Computed values

C in an interstitial position (C_i) in vanadium disilicide (P6222) was studied in DFT (PBEsol) (remark: not checked against measurements), where its formation energy relative to that of C's most stable site (extreme V-rich limit, where a native defect costs no energy) equals 0.45 eV, its formation energy relative to that of C's most stable site (extreme Si-rich limit, where a native defect costs no energy) equals 0.10 eV and its formation energy relative to that of C's most stable site (chemical potentials midway between their two extremes) equals 0.00 eV. (cyclopentadienyl)tris(dimethylamido)hafnium adsorbed on a full inhibitor layer of trimethoxy(propyl)silane (bound by Si(nPr)(OMe)3 + H* → SiC5H13O2* + CH4O; 2.5 per nm²), less one molecule per cell, on amorphous HfO2 with 6.7 OH/nm² (1.19 nm² surface unit cell) was studied in optB88-vdW//r2SCAN+rVV10 (remark: not checked against measurements; one patch of a glass that a learned potential made), where its molecular adsorption energy (negative if bound) equals -1.33 eV. An O atom (bonded to 1 Ga and 2 Zn at 1.85 to 1.95 Å) in amorphous In-Ga-Zn oxide (In:Ga:Zn = 5:1:3) (defect-free, quenched sample 1) was studied in r2SCAN meta-GGA (remark: such values missed their lab check; a learned potential made the glass), where its quadrupole coupling C_Q of ¹⁷O equals 4.14 MHz and its field-gradient asymmetry η equals 0.43. An O atom (of a hydroxyl; neighbours Zn at 2.05 Å (which has 4 O), In at 2.16 Å (5 O); H at 0.962 Å; 0.96 Å from the defect) at interstitial H (charge -1; as a hydroxyl; nearest metals Zn at 2.7 Å, In at 2.8 Å, Ga at 2.8 Å, In at 3.0 Å and Zn at 3.1 Å) in InGaZnO4 (amorphous, low density, 5.24 g/cm³) was studied in LAK on r2SCAN geometries (remark: such values missed their lab check; a learned potential made the glass; metals trap two of the electrons, and in HSE06 such forms are almost never as stable as charge +1; includes a lasting rearrangement of the glass), where its quadrupole coupling C_Q of ¹⁷O equals -7.45 MHz and its field-gradient asymmetry η equals 0.50. Within RPBE//rev-vdW-DF2, CH2C(C)C(C)CH2 on O/Ru(0001) at an O precoverage of 11.8 atoms/nm² (1.02 nm² surface supercell) (remark: the same calculation in rev-vdW-DF2 missed its lab check on clean surfaces) is found to have a formation energy (against CH4(g) and H2(g)) of 9.79 eV and a change in adsorption energy from the clean surface (positive if weaker) of 2.28 eV. the gas-phase reaction BH3 → BH + H2 was studied in ωB97M-V (remark: this method missed its lab check on main-group barriers), where its activation enthalpy at 298 K (one step) equals 354.2 kJ/mol and its activation entropy at 298 K and 1 bar (one step) equals 23 J/(mol K). Within HSE06 hybrid DFT, a dangling bond on an N atom bonded to two Si atoms close to the interface of nitrided SiO2 with Si(001) (1.9 Å into the amorphous SiO2 from interface 2, total charge 0, reaction: N-H + H′2 → N-H′ + HH′) (remark: one path at one site in one model; this method missed its lab check) is found to have an energy of the initial state relative to the neutral passivated site alone and H2 in the gas of 0.07 eV, an energy of the transition state relative to the neutral passivated site alone and H2 in the gas of 3.68 eV and an energy of the final state relative to the neutral passivated site alone and H2 in the gas of 0.07 eV. An O atom (bonded to 2 In and 1 Zn; 3.42 Å from the defect) at interstitial H (charge -1; as a hydroxyl; nearest metals Zn at 2.4 Å, Ga at 2.9 Å, In at 2.9 Å, In at 2.9 Å and In at 3.0 Å) in amorphous In-Ga-Zn oxide (In:Ga:Zn = 2:1:1) was studied in r2SCAN meta-GGA (remark: such values missed their lab check; a learned potential made the glass; it may ionize in a larger cell; metals trap two of the electrons, and in HSE06 such forms are almost never as stable as charge +1), where its quadrupole coupling C_Q of ¹⁷O equals 2.33 MHz and its field-gradient asymmetry η equals 0.71.